DFT results

monoclinic SnTeI6 (space group C2/m) by r2SCAN+rVV10 → lightness in the CIE L*a*b* color space 71, CIE 1976 a* coordinate -1, b* -4, CIELAB chroma C* 4
tetragonal Zr4NbRu5 (space group P4/mmm) by r2SCAN → lightness in the CIE L*a*b* color space 77, CIE 1976 a* coordinate 0.00, b* 0.00, CIELAB chroma C* 0.00
orthorhombic Ti3IrN (space group Imma) by r2SCAN → lightness in the CIE L*a*b* color space 73, CIE 1976 a* coordinate 5, b* 2, CIELAB chroma C* 5
Ca2Pt3ZnGe4 (space group P-4m2) by r2SCAN → lightness in the CIE L*a*b* color space 78, CIE 1976 a* coordinate 1, b* 11, CIELAB chroma C* 11
tetragonal WNiRhIr (space group I-4m2) by r2SCAN → lightness in the CIE L*a*b* color space 80, CIE 1976 a* coordinate 2, b* -4, CIELAB chroma C* 5
tetragonal TaMo4Si3 (space group I4/mcm) by r2SCAN → lightness in the CIE L*a*b* color space 79, CIE 1976 a* coordinate -1, b* 5, CIELAB chroma C* 6
rhombohedral ordered PtTe0.5Se0.5 (space group R3m) by r2SCAN+rVV10 → lightness in the CIE L*a*b* color space 82, CIE 1976 a* coordinate -4, b* 2, CIELAB chroma C* 5
orthorhombic La4SiN2 (space group Cmcm) by r2SCAN → lightness in the CIE L*a*b* color space 68, CIE 1976 a* coordinate 6, b* -1, CIELAB chroma C* 7
monoclinic ordered Y3CTe1.5Se0.5 (space group C2/m) by r2SCAN → lightness in the CIE L*a*b* color space 63, CIE 1976 a* coordinate 1, b* 5, CIELAB chroma C* 5
monoclinic Sr2In2Bi2P (space group C2/m) by r2SCAN+rVV10 → lightness in the CIE L*a*b* color space 76, CIE 1976 a* coordinate 3, b* 1, CIELAB chroma C* 3
tetragonal YCo2B2C (space group I4/mmm) by r2SCAN → lightness in the CIE L*a*b* color space 81, CIE 1976 a* coordinate -2, b* 4, CIELAB chroma C* 5
Ni2CuZn9 (space group P-1) by r2SCAN → lightness in the CIE L*a*b* color space 81, CIE 1976 a* coordinate -3, b* -4, CIELAB chroma C* 5
Sc6Ga2CN (space group Fm-3m) by r2SCAN → lightness in the CIE L*a*b* color space 75, CIE 1976 a* coordinate 6, b* -6, CIELAB chroma C* 9
orthorhombic Pt7Ge2B2 (space group Cmmm) by r2SCAN → lightness in the CIE L*a*b* color space 80, CIE 1976 a* coordinate 0.00, b* 3, CIELAB chroma C* 3
trigonal ThPa2O6 (space group P-3m1) by r2SCAN → lightness in the CIE L*a*b* color space 31, CIE 1976 a* coordinate 11, b* -8, CIELAB chroma C* 14
MgNi5P3 (space group Cmcm) by r2SCAN → lightness in the CIE L*a*b* color space 79, CIE 1976 a* coordinate -1, b* 7, CIELAB chroma C* 7
trigonal LaScGa2Al2 (space group P-3m1) by r2SCAN → lightness in the CIE L*a*b* color space 79, CIE 1976 a* coordinate -1, b* 2, CIELAB chroma C* 2
Ag4Zn (space group I4/m) by r2SCAN → lightness in the CIE L*a*b* color space 97, CIE 1976 a* coordinate -6, b* 18, CIELAB chroma C* 19
tetragonal Zr4SiTe2 (space group I4/mcm) by r2SCAN → lightness in the CIE L*a*b* color space 74, CIE 1976 a* coordinate 1, b* 7, CIELAB chroma C* 7
tetragonal MnRhIr2 (space group I4/mmm) by r2SCAN → lightness in the CIE L*a*b* color space 86, CIE 1976 a* coordinate 2, b* 0.00, CIELAB chroma C* 2
monoclinic Y3CuGe3 (space group C2/m) by r2SCAN → lightness in the CIE L*a*b* color space 74, CIE 1976 a* coordinate -1, b* 1, CIELAB chroma C* 2
hexagonal Sc3Rh2IrSn3 (space group P-62m) by r2SCAN → lightness in the CIE L*a*b* color space 77, CIE 1976 a* coordinate -2, b* 5, CIELAB chroma C* 5
La2MgSn2 (space group P4/mbm) by r2SCAN → lightness in the CIE L*a*b* color space 75, CIE 1976 a* coordinate 2, b* 0.00, CIELAB chroma C* 2
trigonal ordered YCuSn0.5Ge0.5 (space group P3m1) by r2SCAN → lightness in the CIE L*a*b* color space 81, CIE 1976 a* coordinate -1, b* 9, CIELAB chroma C* 9
hexagonal LaAgCd (space group P-6m2) by r2SCAN → lightness in the CIE L*a*b* color space 84, CIE 1976 a* coordinate 2, b* 14, CIELAB chroma C* 14
orthorhombic Sr3Al2Sn3 (space group Cmcm) by r2SCAN → lightness in the CIE L*a*b* color space 76, CIE 1976 a* coordinate -2, b* -4, CIELAB chroma C* 4
SrCuF6 (space group R-3m) by r2SCAN → lightness in the CIE L*a*b* color space 47, CIE 1976 a* coordinate -4, b* -7, CIELAB chroma C* 8
BaPdPtGa (space group R3m) by r2SCAN → lightness in the CIE L*a*b* color space 75, CIE 1976 a* coordinate 2, b* 5, CIELAB chroma C* 5
ScSnTe3 (space group P21/m) by r2SCAN+rVV10 → lightness in the CIE L*a*b* color space 67, CIE 1976 a* coordinate -2, b* -2, CIELAB chroma C* 3
monoclinic La4GaSeS2 (space group P2/m) by r2SCAN+rVV10 → lightness in the CIE L*a*b* color space 63, CIE 1976 a* coordinate 7, b* 9, CIELAB chroma C* 12
orthorhombic CeRhGe (space group Pnma) by r2SCAN → lightness in the CIE L*a*b* color space 75, CIE 1976 a* coordinate 0.00, b* 2, CIELAB chroma C* 2
hexagonal ordered Ba0.5Sr0.5Sn3 (space group P-6m2) by r2SCAN → lightness in the CIE L*a*b* color space 83, CIE 1976 a* coordinate 2, b* -1, CIELAB chroma C* 2